Computed values

| Crystal | Space group | System | Method | Remark | Result | experiment |
|---|---|---|---|---|---|---|
| Ac2YTl3Te6 | C2/m | - | DFT (PBEsol) | - | theoretical smallest direct gap 1.393 eV | - |
| Ga6N5As | P31m | - | DFT-LDA | - | electron effective mass 0.13 electron masses | - |
| Cu<sub>2</sub>BeSiS<sub>3</sub>Se | Cm | - | DFT (PBEsol) | - | electron effective mass 0.40 electron masses | - |
| Sn3Sb2 | P-3m1 | - | HSE06 hybrid DFT | - | theoretical band gap 0.00 eV | Sn3Sb2 (phase not stated): band gap = 0 eV (a metal, no gap) |
| Mg<sub>2</sub>In<sub>2</sub>S<sub>3</sub>Te<sub>2</sub> | P-3m1 | - | rev-vdW-DF2 | without LO-TO splitting | highest zone-center phonon 370 cm⁻¹ | - |
| lithium strontium silver oxide LiSr<sub>2</sub>AgO<sub>4</sub> | P4/mmm | +3% axial strain in the [001] direction | HSE06 hybrid DFT | - | theoretical smallest direct gap 2.476 eV; energy relative to the unstrained cell 6.100 meV/atom; uniaxial stress, positive in tension 4.659 GPa | - |
| Br6Li2RbSb | R-3, rhombohedral | +1.6% biaxial strain in the (0001) plane | HSE06 hybrid DFT | - | lattice constant a 7.073 Å; lattice constant c 24.70 Å; density 3.261 g/cm³; mean distance to the nearest neighbour 2.818 Å; shortest distance from Li to its first shell of neighbours 2.733 Å; longest distance from Li to its first shell of neighbours 2.877 Å | - |
| SbSeO | I4/mmm | - | HSE06 hybrid DFT | doubtful | electron effective mass 0.27 electron masses | - |
| aluminum gallium antimonide AlGaSb<sub>2</sub> | R3m | superlattice, 2/2 stacking | DFT-LDA | - | volume 28.1 Å³ per atom | - |
| Ba<sub>2</sub>Ag<sub>5</sub>LaSe<sub>5</sub>S | Cm | - | r2SCAN meta-GGA | - | volume 26.2 Å³ per atom | - |
| TiNiPd<sub>2</sub> intermetallic | P4/mmm | at p = 9 GPa | DFT (PBEsol) | - | lowest optical phonon at the zone centre (negative if imaginary) 146.6 cm⁻¹ | - |
| Mg3InN | Pm-3m | - | DFT-LDA | - | lowest optical phonon at the zone centre (negative if imaginary) 154.4 cm⁻¹ | - |